LiTbP4O12 [C2/c]; DFT-r2SCAN; elongation of the Wulff polyhedron: 1.05; flatness of the crystal's equilibrium form: 1.12; area-weighted mean surface energy from the Wulff construction: 0.84 J m-2; nanoparticle formation energy (size 5 nm): -2.587 eV per atom